crystal; symmetry; method; result
BaPd2Ge2; I4/mmm; r²SCAN; states at the Fermi level 0.55 per eV per atom
Sr₃Ca₄Sn₃N₂; No. 65; r²SCAN; "states at the Fermi level per eV per atom of its element (Sr 4d) 0.067; states at the Fermi level per eV per atom of its element (Ca 3d) 0.056; states at the Fermi level per eV per atom of its element (Sn 5s) 0.032; states at the Fermi level per eV per atom of its element (Sn 5p) 0.23; states at the Fermi level per eV per atom of its element (N 2p) 0.028"